crystal  symmetry  method  result
Ge2 Mo3 V3  R32  r²SCAN  shear modulus μ 126 GPa; elastic modulus 320 GPa
NaLaFeN2  I4mm  r²SCAN  total magnetic moment per atom 0.0 μB/atom